DFT results

When polar orthorhombic (Pca21) HfO2 with Ba on 3.12% of the cation sites and compensating vacancies on 1.56% of the O sites (stress-free, one quasi-random Hf31BaO63 cell, single domain, axis 1 the long one and 3 along the polarization as counted from fluorite) is calculated with HSE06 hybrid DFT (remark: not checked against measurements), the piezoelectric constant d33 is -1.6 pm/V, the piezoelectric constant d31 is -4.2 pm/V, the piezoelectric constant d32 is -2.2 pm/V, the piezoelectric constant d15 is -4.3 pm/V, the piezoelectric constant d24 is 4.7 pm/V and the piezoelectric constant d33,f of a clamped film (along c) is -3.40 pm/V. When the polar Pca2₁ phase of ZrO2 with 3.12 cat.% Sr and compensating vacancies on 1.56% of O sites (mechanically free, single Zr31SrO63 SQS, monodomain, long axis as 1, polarization as 3, sign of P taken from the fluorite reference) is calculated with r2SCAN meta-GGA (remark: not checked against measurements), the piezoelectric constant d33 is -1.7 pm/V, the piezoelectric constant d31 is -3.3 pm/V, the piezoelectric constant d32 is -3.7 pm/V, the piezoelectric constant d15 is -4.0 pm/V, the piezoelectric constant d24 is 7.9 pm/V and the piezoelectric constant d33,f of a clamped film (along c) is -3.86 pm/V.